Computed values

[DFT-HSE06] K5InS4 (potassium indium sulfide) (No. 61): calculated smallest valence-to-conduction band separation at the same k-point = 3.30 eV